{"compound": "Sr2HfSnO6", "space_group": "I4/m", "system": "(100) slab, t_film = 11.5 Å", "method": "DFT-PBE", "surface energy σ [J/m²]": 1.12}
{"compound": "KMgAs", "space_group": "P63mc", "system": "Ag atom occupying a Mg lattice site, 1 of 8 replaced", "method": "DFT-PBEsol", "unit-cell parameter a [angstrom]": 4.451, "length of lattice vector c [angstrom]": 11.23, "average distance from the impurity site to the 3 nearest atoms [angstrom]": 2.568, "ΔV_atom/V_atom [%]": -0.781}